We ran PET-OMAD-S (machine-learned potential) on a (010)-oriented monoclinic ordered Mg0.25Zn0.75S surface (Cm, no. 8) (film thickness 5.8 Å) and found that its surface energy is 0.5 J/m2.

We ran HSE06 on orthorhombic ordered Mg0.75Zn0.25Se0.625S0.125Te0.25 (Fmm2, no. 42) and found that its energy of formation is -1.2 eV/atom.

When CuInSn (F-43m) is calculated with r2SCAN, the density of states within about 0.2 eV of the Fermi level is 0.341 states/eV per atom and the mean Fermi velocity is 11.81 10⁵ m/s.

When lead at the gallium position in rhombohedral niobium gallium carbide (R-3m, no. 166) (1 out of 7) is calculated with r2SCAN, the substitution energy is 1.0 eV.